Calculated properties

| Formula | Symmetry | Method | Bulk modulus [GPa] |
|---|---|---|---|
| HfZrZn6 | P-6m2 | DFT (r2SCAN) | 115 |
| PtMg₂Sc | Cmcm, No. 63 | DFT (r2SCAN) | 80 |
| SnBa₃P₃ | P2₁/c, No. 14 | r2SCAN+rVV10 | 42 |
| BiAlMg₁₄ | Amm2, No. 38 | DFT (r2SCAN) | 42 |
| Mg₃Ca₄Sr₂Ba₃Si₆O₂₄ | P3, No. 143 | DFT (r2SCAN) | 112 |
| Ba3Dy2O5Cl2 | I4/mmm | DFT (r2SCAN) | 73 |
| Ir₂Nb | I4₁/amd, No. 141 | DFT (r2SCAN) | 309 |
| In3AlSb4 | P-43m | r2SCAN+rVV10 | 49 |
| CsSb2F7 | C2/c | DFT (r2SCAN) | 15 |
| Rh₄FeY₂B₄ | Fmmm, No. 69 | DFT (r2SCAN) | 198 |
| Ti2IrPtCu2Al2 | P-4m2 | DFT (r2SCAN) | 188 |
| GaScCa₂Se₅ | Cmc2₁, No. 36 | DFT (r2SCAN) | 47 |